Calculated properties

pentacopper silicide (P21) was studied in r²SCAN, where its E_f equals -0.07 eV per atom.
Al3 Cu1 P2 Se2 (P-4m2) was studied in HSE06, where its computed minimum direct energy gap equals 1.89 eV.
Within r2SCAN+rVV10, Al1 N3 Si1 Sr1 (Cc) is found to have an E_f of -1.53 eV per atom.
Within r²SCAN, LaPd15Bi4 (P4/mmm) is found to have a bulk modulus K of 135 GPa.
The point defect Ag_i in In4 S3 Se3 (I41md) was studied in r2SCAN+rVV10, where its lattice volume expansion due to a single silver interstitial equals 2.9 Å³ and its change in total magnetization of the cell upon insertion of one Ag atom equals 0.00 μB.
ThCr4C4 (I4/m) was studied in r²SCAN, where its magnetic moment equals 0.00 μB per atom.
Tl3Ga3(TeO6)(AsO4)2 (P321) was studied in HSE06, where its E_f equals -1.37 eV per atom.
Within r2SCANh, Au1 Ga15 O48 Y16 (P-1) is found to have a magnetic moment of 0.00 μB per atom.
Within r²SCAN, Ca1 Co7 Si3 (I4/mmm) (remark: the magnetic order is undecided) is found to have a largest local moment of 2.07 μB, a μ_0M_s of 0.76 T, a modulus of the electron spin polarization P(EF) of 34 % and a min(E_non-FM) − EFM of 1 meV per magnetic atom.
As1 O5 Ta1 (P21/c) was studied in r²SCAN, where its mass density equals 5.17 g/cc, its signed distance to the hull of all other phases (positive above) equals -61 meV atom⁻¹ and its crystal binding energy relative to isolated atoms equals 5.76 eV per atom.
Within r²SCAN, C4 Lu1 Th3 (Cm) (remark: the magnetic order is undecided) is found to have a magnetic moment of 0.04 μB per atom.
Ir2 Li1 Si2 (I4/mmm) was studied in r²SCAN, where its magnetic moment equals 0.00 μB per atom.
The (001) surface of RhPdAuIn2 (Amm2) was studied in the study of adsorption in HSE06+D4 (starting from r2SCAN+rVV10's structures), where its adsorption energy ΔE_H calculated with HSE06+D4 equals -0.48 eV.
Within r2SCAN+rVV10, Se4 Tl2 Zn3 (P-4m2) is found to have a shear modulus μ of 14 GPa and a Young's modulus of elasticity of 36 GPa.
Al5 Ge1 (Cmmm) was studied in r²SCAN, where its bulk modulus K equals 85 GPa.
Within r²SCAN, the neutral point defect V_O in Ca2 Hf1 O10 Pb1 Si2 (P-1) (O-rich) is found to have a formation energy of 2.11 eV.